Au2ZnGa3 (Pn-3m) by OFR2 (remark: doubtful: it includes the strain energy of another functional's geometry) -> formation enthalpy -0.21 eV per atom
YZnGa (Imm2), -3% uniaxial strain along [001], other dimensions held by r²SCAN -> electronic DOS in a window of about ±0.2 eV centered on the Fermi energy 0.566 states/eV per atom
Cu4ZrSnO6 (Cm) by r²SCAN -> density ρ 6.117 g/cm^3, mean nearest-neighbour (NN) spacing 1.968 Å, lattice parameter a 5.811 Å, lattice parameter b 9.585 Å, lattice constant c 5.657 Å, cell angle beta (conventional cell) 105.2 degrees
HgCu7 (Fm-3m) by MACE-MPA-0 (machine-learned potential) -> formation enthalpy 0.10 eV per atom
Hf2CoIn (P4/mmm), no spin by PBEsol -> electronic DOS in a window of about ±0.4 eV centered on the Fermi energy 1.071 states/eV per atom, ΔE vs. the FM-initialized calculation 20.88 meV per Co atom
Pb2MgZnS4 (Pmmm) by HSE06 -> electronic DOS in a window of about ±0.2 eV centered on the Fermi energy 0.069 states/eV per atom
TiRhCo2 (P4/mmm) by PBEsol -> min. optical phonon freq. at Γ (imag. as negative) 180.5 cm^-1
V6AgSe8 (R-3) by PBEsol -> volume 18.3 Å³/atom
Ta3Co5 (Cmmm) by EAM (force field) (remark: doubtful: it relaxed to a cell whose proportions differ from the given one's by over 8%) -> Hill-averaged shear modulus G_H 72.61 GPa, Hill-averaged Young's modulus 195.2 GPa, Poisson's ratio ν_H in the Hill approximation 0.344, longitudinal sound speed in the polycrystalline material 4.787 km/s, polycrystalline shear wave velocity 2.335 km/s, Debye temperature from elastic constants 331.7 K
Ba4SnGe3O12 (P1), +2% biaxial strain in the (001) plane by PET-OMAD-S (machine-learned potential) -> volume 17.5 Å³/atom
YGa3 (Pm-3m), -3% biaxial strain in the (001) plane by r²SCAN (remark: without LO-TO splitting) -> top zone-centre optical mode 233 cm^-1
MoGa (Pm-3m) by WC (remark: doubtful: it includes the strain energy of another functional's geometry) -> total energy with respect to the I41/amd structure 23.66 meV per atom
C6H4F4Br2Bi2 (P-1) by LDA (remark: doubtful) -> m_e* 1.32 m_e
CrCoGe (P-62m) by r²SCAN (remark: doubtful: it relaxed to a cell whose proportions differ from the given one's by over 8%) -> polycrystalline shear wave velocity 2.956 km/s, Debye temperature from elastic constants 418.1 K
TiV2CrN4 (Imma), Imma order with 62% unlike pairs by r²SCAN -> calculated band gap E_g 0.00 eV
Rb3TcO4 (I-42m), -1% uniaxial strain along [100] by RS-DDH -> calculated band gap E_g 3.37 eV
V7Co (Im-3m) by PET-OMat-S (machine-learned potential) -> volume 12.9 Å³/atom
W2Co4CuNi (P4/nmm) by MACE-MPA-0 (machine-learned potential) -> volume 11.8 Å³/atom
NaSnBr3 (P21) by HLE17 -> calculated band gap E_g 3.21 eV
BaRhIrSn2 (I-4m2), +2.4% biaxial strain in the (100) plane, other dimensions held by mBEEF -> electronic DOS in a window of about ±0.2 eV centered on the Fermi energy 0.407 states/eV per atom
TaRuFeIn (F-43m), on the lattice of TaRuFeAl by r2SCAN+rVV10 -> largest local spin magnetic moment μ_spin 0.000 Bohr magnetons
LaAu2ZnPb (P4/nmm) by optB88-vdW (remark: doubtful: it includes the strain energy of another functional's geometry) -> formation enthalpy -0.43 eV per atom
Ti2TaNbNi2Al10 (I4/mmm) by LDA -> net magnetization 0.09 Bohr magnetons per atom
BaIn2 (P6/mmm) by PBEsol (remark: doubtful) -> lattice constant c 4.266 Å
Na3TeF (Pm-3m), +1% biaxial strain in the (001) plane by WC -> calculated band gap E_g 2.04 eV
Ga2AlN2As (P3m1) by r2SCAN+SOC -> electronic DOS in a window of about ±0.2 eV centered on the Fermi energy 0.130 states/eV per atom
MoIrCo5Al (Amm2), -0.5% biaxial strain in the (100) plane by rSCAN (remark: doubtful: the average over energy may be far from the value at the Fermi level itself, and can even change the other way) -> electronic DOS in a window of about ±0.2 eV centered on the Fermi energy 1.100 states/eV per atom
BaLuCuS3 (Cmcm) by r²SCAN -> density ρ 5.828 g/cm^3, mean nearest-neighbour (NN) spacing 2.520 Å, lattice parameter a 3.964 Å, lattice parameter b 13.49 Å, lattice constant c 10.06 Å, ⟨d_NN⟩ (Lu site, 6-fold coordination) 2.696 Å
Mn2Hf2CSi2 (I4/mmm), spins ferromagnetic by PBEsol -> volume 13.3 Å³/atom
chalcopyrite ZnSnP2 (I-42d), +1% biaxial strain in the (001) plane by PBEsol+D3(BJ) -> volume 21.9 Å³/atom
Zn2Pt3 (R-3m) by PET-OMat-S (machine-learned potential) -> Hill-averaged shear modulus G_H 41.27 GPa, Hill-averaged Young's modulus 113.9 GPa, elastic tensor component C11 235.9 GPa, elastic tensor component C12 126.0 GPa, elastic tensor component C13 110.3 GPa, elastic tensor component C33 261.7 GPa
Pd6Mg2B (Fm-3m) by HSEsol -> calculated band gap E_g 0.00 eV